Si0.3125Ge0.6875/Si0.4375Ge0.5625 on Si0.4375Ge0.5625(001) / HSE06+SOC / electron barrier from the first layer into the second -0.095 eV / hole barrier from the first layer into the second 0.131 eV / calculated first layer's gap 0.922 eV / calculated second layer's gap 0.958 eV